- the reaction CH3CH* → CH3C* + H* on Mo(111): r2SCAN+rVV10//rev-vdW-DF2 (remark: not checked against measurements) energy change of the surface reaction, each species adsorbed on its own -0.70 eV